First-principles data

compound & space group & functional & bulk modulus [GPa] \\
\hline
LiMnMoO$_4$F & Cc, No. 9 & r²SCAN+U & 62 \\